Computed values

According to r2SCAN meta-GGA, Ta2Nb2C3As2 in P-3m1 has a net magnetization of 0.00 μ_B/atom.
At the r2SCAN meta-GGA level, Ag3(SO4)4 in P-1, No. 2 (remark: the magnetic order is undecided) shows a net magnetization of 0.04 μ_B/atom.
According to r²SCAN+rVV10, Cs10Si4Te3 in P-42m, No. 111 has a net magnetization of 0.00 μ_B/atom.
At the r2SCAN meta-GGA level, RuSb2O6 in P42/mnm, No. 136 (remark: the magnetic order is undecided) shows a net magnetization of 0.02 μ_B/atom.
At the r2SCAN meta-GGA level, HfVS3 in C2/m, No. 12 shows a net magnetization of 0.00 μ_B/atom.
At the r²SCAN+rVV10 level, BaHg3ZnTe5 in P212121 shows a net magnetization of 0.00 μ_B/atom.
According to r²SCAN+rVV10, KSc3S5 in Pnma has a net magnetization of 0.00 μ_B/atom.
According to r2SCAN meta-GGA, FeNi6Pt2 in C2/m has a net magnetization of 0.93 μ_B/atom.
At the r2SCAN meta-GGA level, orthorhombic ZnSiN2 in Pna21 shows a net magnetization of 0.00 μ_B/atom.
At the r2SCAN meta-GGA level, Zn3BeAlAsS4 in P21, No. 4 shows a net magnetization of 0.00 μ_B/atom.
At the r2SCAN meta-GGA level, Ba5Mg19Ge12 in P-62m, No. 189 shows a net magnetization of 0.00 μ_B/atom.
According to r²SCAN+rVV10, EuIn14SiTe8Se16 in P1, No. 1 (remark: the magnetic order is undecided) has a net magnetization of 0.17 μ_B/atom.
According to r2SCAN meta-GGA, TiMoTe in I4/mmm, No. 139 has a net magnetization of 0.00 μ_B/atom.
According to r²SCAN+rVV10, Hf2S (dihafnium sulfide) in P63/mmc, No. 194 has a net magnetization of 0.00 μ_B/atom.
At the r2SCAN meta-GGA level, W31N48 in Amm2 (remark: the magnetic order is undecided) shows a net magnetization of 0.01 μ_B/atom.
According to DFT (PBEsol), Ba4SrGe3 in I4/mcm, No. 140 has a net magnetization of 0.00 μ_B/atom.